Simulation summary

formula & symmetry & case & functional & remark & result \\
\hline
GeHf$_{2}$ & No. 140 & +1% strain applied along the [001] axis & r2SCAN & doubtful & electronic density of states near the Fermi level (within about 0.2 eV) 0.361 states/eV per atom \\
Co$_{5}$MoNiTa & No. 123 & - & PBEsol & - & net magnetization 0.10 μB/atom \\